At the r2SCAN level, orthorhombic Hg3PbS3Te (Pmn21, no. 31) (remark: without LO-TO splitting) shows a highest optical phonon frequency at Γ of 289 1/cm.
At the N12 level, AgAu (Pmma) (remark: without LO-TO splitting) shows a highest optical phonon frequency at Γ of 160 1/cm.
At the r2SCAN level, tetragonal ordered PbS0.25Se0.5Te0.25 (P4/mmm, no. 123) ((001) biaxial strain, ε = -0.5%) (remark: without LO-TO splitting) shows a highest optical phonon frequency at Γ of 177 1/cm.
According to HSE06, cubic Pt6In2N (Fm-3m, no. 225) (remark: without LO-TO splitting) has a highest optical phonon frequency at Γ of 387 1/cm.
According to PBEsol, orthorhombic Rb4AuI3 (Cmmm, no. 65) (under 6 GPa pressure) (remark: without LO-TO splitting) has a highest optical phonon frequency at Γ of 154 1/cm.
At the r2SCAN level, tetragonal ordered Cd0.2Hg0.4Zn0.4Se (I-4m2, no. 119) ((001) biaxial strain, ε = +2%) (remark: without LO-TO splitting) shows a highest optical phonon frequency at Γ of 206 1/cm.
At the PBEsol level, rhombohedral Zn3InGaS6 (R3m, no. 160) (remark: without LO-TO splitting) shows a highest optical phonon frequency at Γ of 385 1/cm.
According to HSE03, tetragonal TaCo2B2 (I4/mmm, no. 139) ((110) biaxial strain, ε = -2.25%) (remark: without LO-TO splitting) has a highest optical phonon frequency at Γ of 724 1/cm.